Calculated properties

Compound; Symmetry; System; Functional; Result
NbW₂Mo₂ intermetallic; No. 8; +3.6% isotropic strain within the (001) plane; PET-MAD-S 1.6 (machine-learned potential); average volume per atom 17.0 Å³/atom
Ir₄Cd intermetallic; No. 166; +1.5% isotropic strain within the (0001) plane; DFT-PBEsol; "electronic density of states near the Fermi level (within about 0.2 eV) 0.923 states/eV per atom; E_strain 12.47 meV per atom; mean in-plane stress σ∥ (positive = tensile) 8.714 GPa"
cubic perovskite cesium cadmium fluoride; No. 221; -; DFT-PBEsol; average volume per atom 17.8 Å³/atom
olivine magnesium manganese silicate; -; -; PBE+U; E_form -2.92 eV/atom